Computed values

rev-vdW-DF2 gives BF$_3$ (solid) (molecular solid, space group: P$\bar{1}$, formula units per primitive cell: 8) an average boron–fluorine bond length of 1.329 angstrom, a minimum intermolecular F–B distance of 2.61 angstrom, a shortest intermolecular boron–boron contact distance of 3.65 angstrom and a shortest intermolecular fluorine–fluorine contact distance of 2.85 angstrom.